Simulation summary

Q: What does PET-MAD-S 1.6 (machine-learned potential) give for MgZnCdS2Se [No. 9]?
A: The formation energy from the elements is -1.13 eV per atom.

Task: estimate the DFT (r2SCAN) result for the (10-10) surface of HfCoAl [P-62m] (17.7 Å film).
Answer: DOS near E_F (about ±0.2 eV) 0.767 states/eV per atom